Calculations on an O atom (bonded to 1 H at 1.00 Å and 2 Si at 1.82 to 1.83 Å; bonded to the added H; at the interface) at interstitial H (charge +1; 1.0 Å into the amorphous SiO2 from the interface) in a stack of SiO2 on Si0.75Ge0.25(001) strained to Si with PBEsol ΔSCF on HSE06 geometries (remark: atoms' shifts narrowly missed their lab check; one small model of the interface; the alloy is an ordered stand-in) yield an O 1s chemical shift from the average binding energy in the bulk-like region of the amorphous SiO<sub>2</sub> in the absence of the defect of 1.42 eV, an initial-state component of the O 1s binding-energy shift, referenced to the average peak position inside the pristine a-SiO<sub>2</sub> of 2.61 eV and a final-state term in ΔE<sub>B</sub>(O 1s), taking the interior mean of the defect-free amorphous SiO<sub>2</sub> as zero of -1.19 eV.
Calculations on interstitial H near the a-Hf<sub>0.5</sub>Zr<sub>0.5</sub>O<sub>2</sub>/a-SiO<sub>2</sub> interface (on the a-Hf<sub>0.5</sub>Zr<sub>0.5</sub>O<sub>2</sub> side, 4.5 Å from interface 1, bonds: 1 O at charge +2, 1 Hf and 1 Zr at charge -2, Fermi level at the valence band maximum of a-Hf<sub>0.5</sub>Zr<sub>0.5</sub>O<sub>2</sub>, chemical potential from H<sub>2</sub> molecules) with r²SCAN (remark: one site in one model; the H stays a proton, with its electrons on the stack's own atoms; not checked against measurements) yield a formation energy for a defect charge of 0 of 1.67 eV.
Calculations on an In atom (bonded to 5 O; 3.64 Å from the defect) at an O vacancy holding one H (charge +1; as H on metal; the missing O was bonded to 4 Zn; nearest metals Zn at 1.9 Å, Zn at 2.0 Å, Zn at 2.0 Å, Zn at 2.8 Å and Zn at 3.1 Å) in indium zinc oxide (amorphous, 1 In per 5 Zn) with LAK on r2SCAN geometries (remark: such values missed their lab check, which had only other elements; a learned potential made the glass) yield a nuclear quadrupole interaction constant C_Q(¹¹⁵In) of -185 MHz.
With r²SCAN, we obtain for the 7 non-hydroxyl O atoms (those within 4 Å of the defect) at interstitial H (charge +1; as a hydroxyl; nearest metals In at 2.6 Å, In at 2.7 Å, Zn at 3.0 Å, Zn at 3.6 Å and Zn at 3.8 Å) in low-density amorphous structure of InGaZnO<sub>4</sub> at 4.75 grams per cubic centimetre (remark: not checked against measurements; a learned potential made the glass; without the cell's charged background, about 0.2 eV higher per unit of positive charge) an initial-state contribution to the mean oxygen 1s binding-energy shift from the same atoms in the absence of the defect of 0.26 eV.
With transition-state theory on ωB97M-V//r2SCAN+rVV10, we obtain for (cyclopentadienyl)trimethoxohafnium adsorbed on amorphous TiO<sub>2</sub> with 4.1 OH per 100 Å² of surface (1.46 nm² supercell) (remark: not checked against measurements; one patch of a glass that a learned potential made) a molecular desorption activation energy from the local Arrhenius slope at 250 °C of 2.26 eV, a log10 of the first-order rate constant for molecular desorption in s⁻¹ at 150 °C of -3.1, a log10 of the first-order rate constant for molecular desorption in s⁻¹ at 250 °C of 2.1, a log10 of the first-order rate constant for molecular desorption in s⁻¹ at 350 °C of 5.6 and a log10 of the first-order rate constant for molecular desorption in s⁻¹ at 450 °C of 8.1.
With RPBE//rev-vdW-DF2, we obtain for the surface reaction Al(CH<sub>3</sub>)Br_ads → AlBr_ads + CH<sub>3</sub>_ads on Al<sub>3</sub>Ta(110), Al termination (remark: this method puts whole depositions too far uphill; the surface itself rearranges) a reaction energy with each species adsorbed separately of 0.63 eV.
With LC-ωPBE-D3(BJ)/SMD//B3LYP-D4 with no outer waters and a literature proton hydration energy, we obtain for the aqueous equilibrium [MnCl(H2O)5]²⁺ ⇌ [MnCl(OH)(H2O)4]⁺ + H⁺ (remark: the same calculation in ωB97M-V/SMD missed its lab check; the method's mean absolute error on like measurements is 4.1 log units) an acid dissociation exponent at 25 °C of -5.0.
With HSE06 + Boltzmann transport with a constant mean free path, we obtain for Ga2 H2 Sr1 (space group P-3m1) (r2SCAN-relaxed structure) (remark: not checked against measurements; its Fermi surface is small, so slight doping could change this greatly) an orbital magnetoresistance with the field perpendicular to the current (three-axis average, field × mean free path = 100 T nm) of 4.6 %, an orbital magnetoresistance with the field perpendicular to the current (three-axis average, field × mean free path = 1000 T nm) of 250 %, a longitudinal Lorentz-force magnetoresistance Δρ/ρ<sub>0</sub> (three-axis mean, B × mean free path = 100 T nm) of 1.3 % and a longitudinal Lorentz-force magnetoresistance Δρ/ρ<sub>0</sub> (three-axis mean, B × mean free path = 1000 T nm) of 28 %.
Calculations on dissociative electron capture by gaseous Si(SiH<sub>3</sub>)Cl<sub>3</sub> to give Si(SiH<sub>3</sub>)Cl<sub>2</sub>⁻ and atomic chlorine with r2SCAN-D4//ωB97X-D3(BJ) (remark: not checked against measurements) yield a minimum energy thermochemically required for the reaction at 0 K of 2.21 eV.
With LAK ΔSCF on r2SCAN geometries, we obtain for an In atom (with a share of the trapped electrons; neighbours O at 2.12, 2.13, 2.25, 2.40 and 2.57 Å; nearest metal Zn at 2.68 Å; 3.93 Å from the defect) at interstitial H (charge -1; as a hydroxyl; nearest metals Zn at 2.4 Å, In at 2.4 Å, In at 2.8 Å, Zn at 3.0 Å and In at 3.0 Å) in indium zinc oxide (amorphous, 1 In per 2 Zn) (remark: not checked against measurements; a learned potential made the glass; it may ionize in a larger cell; metals trap two of the electrons, and in HSE06 such forms are almost never as stable as charge +1; without the cell's charged background, about 0.2 eV higher per unit of positive charge) an In 3d BE shift vs. mean In BE of the defect-free film of -0.20 eV.
Calculations on a defect pair of a hydrogen interstitial defect and germanium replacing silicon in quartz (silica) (space group P3<sub>2</sub>21) (charge state +1, C1 symmetry) with RPBE at r2SCAN's lattice yield a d(H–O) at the defect (72-atom host supercell, 1 k-point) of 0.993 Å and a H···O distance from the defect's H to the nearest acceptor it faces (72-site supercell, single k-point) of 2.112 Å.
Calculations on the gas-phase dissociative ionization e⁻ + Zr(NMe2)2(OH)2 → Zr(NMe2)2(OH) + OH⁺ + 2 e⁻ with ωB97M-V//ωB97X-D3(BJ) (remark: not checked against measurements) yield a minimum energy thermochemically required for the reaction at 0 K of 18.42 eV.
With rev-vdW-DF2, we obtain for the N(CH<sub>3</sub>)<sub>3</sub> adsorbate on the Al/Co-terminated CoAl(110) facet (remark: this method missed its lab check) an E<sub>ads</sub> (negative if bound) of -0.93 eV and an energy of formation from CH<sub>4</sub>(g), NH<sub>3</sub>(g) and H<sub>2</sub>(g) of 1.69 eV.
Calculations on a Ga atom (neighbours O at 1.88, 1.91 and 1.96 Å; nearest metal Zn at 2.94 Å; 1.93 Å from the defect) with the most spin in its sphere at an O vacancy (charge +1; the missing O was bonded to 1 In, 1 Ga and 1 Zn; nearest metals Ga at 1.9 Å, Zn at 2.0 Å, In at 2.9 Å, Ga at 3.1 Å and Ga at 3.2 Å) in non-crystalline In–Ga–Zn oxide with [In]:[Ga]:[Zn] = 1:2:1 with HSE06 on r2SCAN geometries (remark: not checked against measurements; a learned potential made the glass; this method's Ga and In couplings were 30 to 70% too small in two measured radicals; the isotropic part lacks core polarization; this form is never the stable one in HSE06) yield a ⁶⁹Ga isotropic hyperfine coupling constant of 2384 MHz, a principal hyperfine parameter A<sub>ii</sub>(⁶⁹Ga), smallest by absolute value of 2312 MHz, an intermediate-magnitude principal value of the ⁶⁹Ga hyperfine tensor of 2313 MHz and a ⁶⁹Ga HFC tensor principal value of greatest magnitude of 2525 MHz.
Calculations on the reaction Hf(NMe2)4 → C8H23HfN4* + H* (by C-H scission; Hf(NMe2)4 = tetrakis(dimethylamido)hafnium) at a full inhibitor layer of acetylacetone (enol) (bound by Hacac → C5H7O2* + ½ H2; 2.7 per nm²) on bare W(110) surface (1.48 nm² supercell) with rev-vdW-DF2//r2SCAN+rVV10 (remark: not checked against measurements; a product has no bond to the surface, and might desorb) yield a reaction energy to the adsorbed products, relative to the separated reactants of 0.27 eV.
Calculations on As on Si's site next to Sb on Si's site in diamond cubic Si (space group Fd-3m) (charge 0) with r²SCAN (remark: such values missed their lab check; one k-point can split like atoms by about 0.3 eV; the frozen core may make Si's shifts 10 to 20% too large) yield an average change in silicon 2p binding energy from its perfect-crystal value for 3 atoms 2.6 Å from the defect center (initial-state approximation) of 0.31 eV, an average change in silicon 2p binding energy from its perfect-crystal value for 3 atoms 3.7 Å from the defect center (initial-state approximation) of 0.11 eV, an average change in silicon 2p binding energy from its perfect-crystal value for 2 atoms 3.9 Å from the defect center (initial-state approximation) of 0.10 eV, an average change in silicon 2p binding energy from its perfect-crystal value for 3 atoms 4.2 Å from the defect center (initial-state approximation) of -0.06 eV, an average change in silicon 2p binding energy from its perfect-crystal value for 3 atoms 4.8 Å from the defect center (initial-state approximation) of -0.01 eV and an average change in silicon 2p binding energy from its perfect-crystal value for 3 atoms 6.2 Å from the defect center (initial-state approximation) of -0.15 eV.
With ωB97M-V//ωB97X-D3(BJ), we obtain for the gas-phase dissociation BBr3(SMe2) → BBr2(SMe2) + Br (remark: not checked against measurements) a BDE at 0 K of 3.94 eV.
Calculations on Cl⁻ production by DEA to gas-phase C<sub>2</sub>Cl<sub>4</sub> with CCl<sub>2</sub>CCl as the neutral fragment (parent molecule: tetrachloroethylene) with PBE0-D3(BJ)//ωB97X-D3(BJ) (remark: not checked against measurements) yield a minimum energy thermochemically required for the reaction at 0 K of 0.25 eV.
With PBE0-D4//rev-vdW-DF2, we obtain for the vaporization of 1/2 Al<sub>2</sub>Br<sub>6</sub>(s) as AlBr<sub>3</sub>(g) (molecular crystal, SG P21/c, 2 f.u./primitive cell) (remark: the same calculation in rev-vdW-DF2 missed its lab check on differences between like compounds) a sublimation energy excluding zero-point and thermal contributions of 115.7 kJ/mol and a heat of sublimation at 298 K of 110.9 kJ/mol.
Calculations on the gas-phase dissociative electron attachment e⁻ + guan → CH3CHNC(N(CH3)2)NCH(CH3)2 + CH3⁻ (parent molecule: the neutral radical of the N,N'-diisopropyl-2-dimethylamidoguanidinato ligand) with B2GP-PLYP-D3(BJ)//ωB97X-D3(BJ) (remark: not checked against measurements) yield a minimum energy thermochemically required for the reaction at 0 K of 0.76 eV.
With HSE, we obtain for Si on C's site next to a vacancy of C in 4H-SiC (space group P63mc) (4H polytype, charge -1, spin 1/2, on the quasi-cubic site of C and the quasi-cubic site of C, about C1 symmetry, nucleus: Si with 4 C at 1.87 to 1.89 Å, 3.17 Å from the atom with the most spin) (remark: the isotropic part lacks core polarization) a ²⁹Si principal hyperfine coupling constant (smallest in magnitude) of -16.6 MHz, an intermediate-magnitude principal value of the ²⁹Si hyperfine tensor of -17.3 MHz and a largest-magnitude principal value of the ²⁹Si hyperfine tensor of -18.3 MHz.
Calculations on gaseous Se(iPr)2 (name: diisopropylselenium) with r2SCAN-D4//ωB97X-D3(BJ) (remark: this method's mean absolute error is over its lab check's limit) yield an ionization energy without geometry relaxation of 7.82 eV.
With ωB97M-V/SMD//B3LYP-D4 with 12 explicit outer waters, we obtain for [Ru(H<sub>2</sub>O)<sub>6</sub>]²⁺ + C<sub>6</sub>H<sub>4</sub>N<sub>3</sub>⁻ = [Ru(C<sub>6</sub>H<sub>4</sub>N<sub>3</sub>)(H<sub>2</sub>O)<sub>5</sub>]⁺ + H<sub>2</sub>O (aqueous) (ligand, in any protonation state: benzotriazole) (remark: this method missed its lab check; the method's mean absolute error on like measurements is 1.8 log units; a structure keeps a stray imaginary mode) a log10 of the stability constant at 25 °C of 11.6 and a standard Gibbs free energy change for the reaction at 25 °C of -66.1 kJ/mol.
With GGA-PBEsol, we obtain for Ce-doped Pca21 HfO<sub>2</sub>, 12.5% of cation sites, with (010)-layered dopants occupying adjacent cation planes in sequence (Hf<sub>28</sub>Ce<sub>4</sub>O<sub>64</sub> cell relaxed to zero stress, P reversal in 32 f.u., lowest-energy path obtained with no constraints imposed) (remark: not checked against measurements) a polarization reversal barrier of 49.5 meV per formula unit.
With scalar-relativistic r2SCAN, we obtain for an isolated pair of neutral Kr and Te atoms (lowest electronic state found, classical scattering by the repulsive part of the potential, Te striking Kr at rest, by laboratory energy) (remark: not checked against measurements) a nuclear stopping cross-section S<sub>n</sub>(E) at E = 252 eV of 659 eV Å², a nuclear stopping cross-section S<sub>n</sub>(E) at E = 757 eV of 1210 eV Å², a nuclear stopping cross-section S<sub>n</sub>(E) at E = 2523 eV of 2210 eV Å² and a nuclear stopping cross-section S<sub>n</sub>(E) at E = 7568 eV of 3450 eV Å².
Calculations on the gas-phase reaction Sb(OtBu)3 → Sb(OH)(OtBu)2 + Me2C=CH2 with PBE0-D3(BJ) yield a size of the imaginary frequency along the reaction coordinate at the transition state of 1420 cm-1, a C···H separation in the TS structure for the bond undergoing scission of 1.264 Å, an O···C separation in the TS structure for the bond undergoing scission of 2.180 Å and a R<sub>TS</sub>(O-H) for bond formation of 1.388 Å.
With DD-PBE0 on HSE06 geometries, we obtain for C on O's site next to a vacancy of O in monoclinic HfO2 (space group P21/c) (charge -1, spin 1/2, on the O site with 4 Hf at a mean 2.20 Å and the O site with 3 Hf at a mean 2.08 Å, about C1 symmetry, nucleus: Hf with 7 O at 2.05 to 2.26 Å, 3.37 Å from the atom with the most spin) a Voronoi atomic spin population ρ of 0.006 electrons.
Calculations on Ca-doped wurtzite Al<sub>0.67</sub>Sc<sub>0.33</sub>N with 6.25% cation substitution and compensating N vacancies on 2.08% of N sites (unstressed, disorder represented by a single Al<sub>29</sub>Sc<sub>16</sub>Ca<sub>3</sub>N<sub>47</sub> quasirandom cell) with r²SCAN yield a basal-plane static dielectric constant at fixed strain of 10.10 and a low-frequency dielectric constant for E ∥ c, clamped cell of 14.06.
Calculations on one V atom on free-standing monolayer h-BN with a four-atom hole (one N and its three neighbours) whose 6 rim atoms each carry one H (where it lands, in a periodic sheet of 74 atoms) with HSE06+rVV10 on r2SCAN+rVV10 geometries yield a highest occupied level relative to vacuum on the atom side of -3.83 eV and an absolute LUMO level on the vacuum scale, atom side of -1.72 eV.
Calculations on an In atom (neighbours O at 2.10, 2.11, 2.13, 2.26, 2.31 and 2.34 Å; nearest metal Ga at 3.09 Å; 4.88 Å from the defect) at an O vacancy (charge +1; the missing O was bonded to 3 Ga; nearest metals Ga at 1.9 Å, Ga at 2.0 Å, Ga at 2.5 Å, In at 3.2 Å and Ga at 3.3 Å) in indium gallium oxide (amorphous, 1 In per 2 Ga) with LAK on r2SCAN geometries (remark: a learned potential made the glass; it may ionize in a larger cell; this form is never the stable one in HSE06) yield a l = 0 component of the spin population in the atom's PAW augmentation sphere of 0.003 electrons, an atomic p spin population (PAW sphere) of 0.001 electrons and a d contribution to the atomic spin moment inside the PAW sphere of 0.000 electrons.
With LAK, we obtain for interstitial hydrogen in an m-HfO<sub>2</sub>(010) stack contacted on both sides by Mo(110) electrodes (3.2 Å deep in the electrode from interface 1, areal density 9.4×10¹³ cm⁻²) (remark: one site in one model; not checked against measurements) an E<sub>f</sub> at the electrode's E<sub>F</sub> (H<sub>2</sub> molecule reference) of 0.50 eV.
With r2SCAN+rVV10, we obtain for the 6-cation-layer CeO<sub>2</sub>(111) slab (fluorite, Fm-3m) in vacuum (uncovered surfaces) (remark: not checked against measurements; the k-mesh can miss a band edge) a mean ionization potential (IP) of the top and bottom surfaces of 6.61 eV, an E<sub>vac</sub> − E<sub>CBM</sub> averaged over both faces of 4.48 eV and a calculated VBM–CBM gap (counting any surface states) of 2.14 eV.